First-principles data

formula  symmetry  functional  result
Hf3Ti2As3  P63/mcm  r2SCAN meta-GGA  mean net atomic charge of Hf from Bader analysis 1.17 e; mean net atomic charge of Ti from Bader analysis 1.02 e; mean net atomic charge of As from Bader analysis -1.85 e
NiPd8Ag2  C2/m  r2SCAN meta-GGA  mean net atomic charge of Ni from Bader analysis 0.46 e; mean net atomic charge of Pd from Bader analysis -0.09 e; mean net atomic charge of Ag from Bader analysis 0.13 e
Ni4PdAlAs  P4/mmm  r2SCAN meta-GGA  mean net atomic charge of Ni from Bader analysis -0.15 e; mean net atomic charge of Pd from Bader analysis -1.05 e; mean net atomic charge of Al from Bader analysis 1.90 e; mean net atomic charge of As from Bader analysis -0.24 e
Au8Zn2Ge  Cm  r2SCAN meta-GGA  mean net atomic charge of Au from Bader analysis -0.23 e; mean net atomic charge of Zn from Bader analysis 0.67 e; mean net atomic charge of Ge from Bader analysis 0.49 e
Zr2PtCu  Amm2  r2SCAN meta-GGA  mean net atomic charge of Zr from Bader analysis 1.60 e; mean net atomic charge of Pt from Bader analysis -2.03 e; mean net atomic charge of Cu from Bader analysis -1.16 e
BaMgH4  Cmcm  r2SCAN meta-GGA  mean net atomic charge of Ba from Bader analysis 1.46 e; mean net atomic charge of Mg from Bader analysis 1.65 e; mean net atomic charge of H from Bader analysis -0.78 e
K2La4Cu4S9  C2/m  r2SCAN meta-GGA  mean net atomic charge of K from Bader analysis 0.84 e; mean net atomic charge of La from Bader analysis 1.87 e; mean net atomic charge of Cu from Bader analysis 0.44 e; mean net atomic charge of S from Bader analysis -1.21 e
Ti2TaB4  Immm  r2SCAN meta-GGA  mean net atomic charge of Ti from Bader analysis 1.29 e; mean net atomic charge of Ta from Bader analysis 1.56 e; mean net atomic charge of B from Bader analysis -1.03 e
Sr2RhPdAl4  Amm2  r2SCAN meta-GGA  mean net atomic charge of Sr from Bader analysis 1.34 e; mean net atomic charge of Rh from Bader analysis -3.59 e; mean net atomic charge of Pd from Bader analysis -3.00 e; mean net atomic charge of Al from Bader analysis 0.98 e
Au2Zn4Ga  C2/m  r2SCAN meta-GGA  mean net atomic charge of Au from Bader analysis -0.93 e; mean net atomic charge of Zn from Bader analysis 0.39 e; mean net atomic charge of Ga from Bader analysis 0.30 e
Na2Ca3I8  C2/m  r2SCAN+rVV10  mean net atomic charge of Na from Bader analysis 0.87 e; mean net atomic charge of Ca from Bader analysis 1.52 e; mean net atomic charge of I from Bader analysis -0.79 e
Pd7Sn  Fm-3m  r2SCAN meta-GGA  mean net atomic charge of Pd from Bader analysis -0.13 e; mean net atomic charge of Sn from Bader analysis 0.89 e